First-principles data

Compound  Case  Functional  Remark  Result
the reaction cyclo[C(CH3)CH2CH2CH2CH2]* → cyclo[C(CH3)CH2CH2CH2CH]* + H* on Rh(111)  -  RPBE//rev-vdW-DF2  -  activation energy from the adsorbed reactant 0.16 eV
free-standing monolayer WSe2 (2H) under 2% biaxial compression  -  HSE06  -  theoretical band gap, Eg 2.15 eV
a-InGaZnO₄ cooled at a rate of 270 × 10¹² K/s  Zn atom (bonded to 4 O; 3.28 Å from the defect) at an O vacancy (charge +2; the missing O was bonded to 1 In, 1 Ga and 1 Zn; nearest metals In at 2.6 Å, Zn at 2.7 Å, Zn at 2.8 Å, Ga at 2.9 Å and In at 3.1 Å)  r2SCAN  such values missed their lab check; a learned potential made the glass; includes a lasting rearrangement of the glass  ⁶⁷Zn NQCC (C_Q) 33.0 MHz; EFG tensor asymmetry 0.61
TiO₂:Al (rutile, 4 Al_Ti + 2 V_O in 8 f.u.)  lowest in energy of the arrangements tried, cell shape and volume relaxed  HSE06 on r²SCAN+rVV10 geometries  not checked against measurements; the rutile cell is probably only metastable  energy relative to 0.5 rutile TiO2 + 0.25 corundum Al2O3 350.6 meV per formula unit